Simulation summary

DSH gives Sr2SeTe (R-3m) a computed bandgap energy of 3.1 eV.
DFT-r2SCAN gives CsNa2CuO2 (I4/mmm) a mean phonon thermal conductivity κ<sub>ph</sub> at a temperature of 300 K of 2.050 W m⁻¹ K⁻¹, a lattice contribution to the thermal conductivity normal to the c axis at 300 K of 2.441 W m⁻¹ K⁻¹, a lattice thermal conductivity parallel to c (300 K) of 1.269 W m⁻¹ K⁻¹ and a mean phonon thermal conductivity κ<sub>ph</sub> at 300 K, excluding phonon-isotope scattering of 2.054 W m⁻¹ K⁻¹.
r2SCAN+D3(BJ) gives CuInAl3GaO8 (R3m) a computed lowest direct bandgap of 0.205 eV.
DFT-PBEsol predicts that Mg<sub>3</sub>Zn<sub>2</sub>S<sub>3</sub>Se<sub>2</sub> (R3m) (-2.25% uniaxial strain parallel to [1-100]) has a computed bandgap energy of 1.9 eV.
DFT-r2SCAN gives Na<sub>2</sub>Mg<sub>2</sub>PSb (P4mm) an E<sub>form</sub> of -0.7 eV per atom.
DFT-r2SCAN predicts that Pb<sub>4</sub>SnS<sub>3</sub>Se<sub>2</sub> (Imm2) has a cell volume per atom of 27 Å3/atom.
DFT-PBEsol gives MgBe5S2Te4 (P3m1) (+3% uniaxial strain along [0001]) (remark: without LO-TO splitting) a highest optical phonon frequency at Γ of 579 cm^-1.
AK13 gives LiFeF<sub>6</sub> (R-3) a highest spin moment of any atom of 2.439 μ_B.
DFT-PBEsol predicts that Sc<sub>2</sub>CuPdAl<sub>2</sub> (C2/m) has a cell volume per atom of 16 Å3/atom.
DFT-r2SCAN gives Na<sub>2</sub>ZnSnSeTe<sub>3</sub> (Cm) a cell volume per atom of 34 Å3/atom.
DFT-r2SCAN gives ZrTiMoPd (F-43m) (lattice fixed to that of ZrTiMoCu) a density of states within about 0.2 eV of the Fermi energy of 0.436 states/eV per atom, a mean carrier speed at the Fermi energy of 3.914 10⁵ m/s, a direction-averaged Drude plasma frequency of 3.511 eV and an orientation-averaged ρλ product of 17.96 10⁻¹⁶ Ω m².
HSE12 gives Ti<sub>3</sub>AuAl<sub>2</sub> (P4/mmm) a computed bandgap energy of 0.0 eV.